* Rb₂MnCl₅ (I4mm, tetragonal): r2SCAN+U+rVV10 ΔHf -1.8 eV/atom
* Eu(HF₂)₂ (Fddd, orthorhombic): DFT (r2SCAN) ΔHf -2.7 eV/atom